Simulation summary

[DFT (r2SCAN)] rock-salt AgBr (space group Fm-3m): me* = 0.22 m_e [observed: electron mass 0.29 m_e (polaron)]
[DFT (r2SCAN)] TiV2Mo3B4 (space group Amm2): elastic stiffness C11 = 530 GPa, elastic stiffness C12 = 165 GPa, elastic stiffness C13 = 157 GPa, elastic stiffness C22 = 536 GPa, elastic stiffness C23 = 161 GPa, elastic stiffness C33 = 533 GPa